{"compound": "amorphous Si3N4, surface groups: 4.3 NH2/nm² + 4.3 NH/nm²", "system": "reaction N-H* + Ru(EtCp)2 → N-Ru(EtCp)* + EtCpH (Ru(EtCp)2 = bis(ethylcyclopentadienyl)ruthenium) at a full inhibitor layer of methanesulfonic acid (bound by MeSO3H + NH2* → CH3SO3* + NH3; 3.4 per nm²), 1.16 nm² cell", "method": "r2SCAN+rVV10", "remark": "one patch of a glass that a learned potential made; the slab has a lower form", "H–C distance of the forming or breaking bond in the activated complex [Å]": 1.39, "Ru–N distance of the forming or breaking bond in the activated complex [Å]": 2.35, "N–H distance of the forming or breaking bond in the activated complex [Å]": 1.37, "shortest reacting Ru–C distance at the TS (of 5) [Å]": 2.47, "reacting Ru-C distance at the transition state, longest of 5 [Å]": 4.01}
{"compound": "amorphous SiO2 film surface with an areal OH density of 4.1/nm²", "system": "reaction O-H* + ZnEt2 → O-ZnEt* + C2H6 (ZnEt2 = diethylzinc) at a full inhibitor layer of (dimethylamino)trimethylsilane (bound by SiMe3(NMe2) + H* → SiC3H9* + C2H7N; 2.8 per nm²), less one molecule per cell,, 1.45 nm² cell", "method": "r2SCAN+rVV10", "remark": "one patch of a glass that a learned potential made; the slab has a lower form", "H–C distance of the forming or breaking bond in the activated complex [Å]": 1.44, "Zn–O distance of the forming or breaking bond in the activated complex [Å]": 2.12, "O–H distance of the forming or breaking bond in the activated complex [Å]": 1.23, "Zn–C distance of the forming or breaking bond in the activated complex [Å]": 2.12}
{"compound": "amorphous TiO2 film surface with an areal OH density of 4.1/nm²", "system": "reaction O-H* + Ru(tmm)(CO)3 → O-Ru(CO)3(tmm·H)* (Ru(tmm)(CO)3 = tricarbonyl(trimethylenemethane)ruthenium) at a full inhibitor layer of aniline (bound by aniline + OH* → C6H6N* + H2O; 2.7 per nm²), 1.46 nm² cell", "method": "r2SCAN+rVV10", "remark": "an unconfirmed saddle; one patch of a glass that a learned potential made", "H–C distance of the forming or breaking bond in the activated complex [Å]": 1.60, "Ru–O distance of the forming or breaking bond in the activated complex [Å]": 2.19, "O–H distance of the forming or breaking bond in the activated complex [Å]": 1.11, "Ru–C distance of the forming or breaking bond in the activated complex [Å]": 3.58}
{"compound": "amorphous Al2O3 film surface with an areal OH density of 7.2/nm²", "system": "reaction O-H* + AlMe2(OiPr) → O-AlMe(OiPr)* + CH4 (AlMe2(OiPr) = isopropoxodimethylaluminium) at a full inhibitor layer of acetylacetone (enol) (bound by Hacac + OH* → C5H7O2* + H2O; 3.6 per nm²), 1.11 nm² cell", "method": "r2SCAN+rVV10", "remark": "one patch of a glass that a learned potential made; the slab has a lower form", "H–C distance of the forming or breaking bond in the activated complex [Å]": 1.15, "Al–O distance of the forming or breaking bond in the activated complex [Å]": 2.75, "O–H distance of the forming or breaking bond in the activated complex [Å]": 1.63, "Al–C distance of the forming or breaking bond in the activated complex [Å]": 2.29}
{"compound": "amorphous HfO2 with 6.7 OH per nm²", "system": "reaction O-H* + Ru(EtCp)2 → O-Ru(EtCp)* + EtCpH (Ru(EtCp)2 = bis(ethylcyclopentadienyl)ruthenium) at a full inhibitor layer of butylphosphonic acid (bound by BuPO3H2 + OH* → PC4H10O3* + H2O; 3.3 per nm²), 1.19 nm² cell", "method": "r2SCAN+rVV10", "remark": "one patch of a glass that a learned potential made", "H–C distance of the forming or breaking bond in the activated complex [Å]": 1.09, "Ru–O distance of the forming or breaking bond in the activated complex [Å]": 2.55, "O–H distance of the forming or breaking bond in the activated complex [Å]": 2.30, "shortest reacting Ru–C distance at the TS (of 5) [Å]": 2.15, "reacting Ru-C distance at the transition state, longest of 5 [Å]": 2.63}
{"compound": "hydroxylated monoclinic ZrO2(-111), with 4.5 bridging OH per nm²", "system": "reaction O-H* + Ru(EtCp)2 → O-Ru(EtCp)* + EtCpH (Ru(EtCp)2 = bis(ethylcyclopentadienyl)ruthenium) at a full inhibitor layer of aniline (bound by aniline + OH* → C6H6N* + H2O; 2.3 per nm²), less one molecule per cell,, 1.33 nm² cell", "method": "r2SCAN+rVV10", "remark": "an unconfirmed saddle", "H–C distance of the forming or breaking bond in the activated complex [Å]": 1.39, "Ru–O distance of the forming or breaking bond in the activated complex [Å]": 2.12, "O–H distance of the forming or breaking bond in the activated complex [Å]": 1.21, "shortest reacting Ru–C distance at the TS (of 5) [Å]": 2.20, "reacting Ru-C distance at the transition state, longest of 5 [Å]": 2.75}
{"compound": "Ru(0001) (clean surface)", "system": "reaction [C4H9N]H* + Ru(EtCp)2 → [C4H9N]Ru(EtCp)* + EtCpH (Ru(EtCp)2 = bis(ethylcyclopentadienyl)ruthenium) at a full inhibitor layer of butylamine (bound by BuNH2 → C4H10N* + ½ H2; 2.5 per nm²), 1.57 nm² cell", "method": "r2SCAN+rVV10", "remark": "an unconfirmed saddle", "H–C distance of the forming or breaking bond in the activated complex [Å]": 1.27, "Ru–N distance of the forming or breaking bond in the activated complex [Å]": 2.07, "N–H distance of the forming or breaking bond in the activated complex [Å]": 1.47, "shortest reacting Ru–C distance at the TS (of 5) [Å]": 2.15, "reacting Ru-C distance at the transition state, longest of 5 [Å]": 3.06}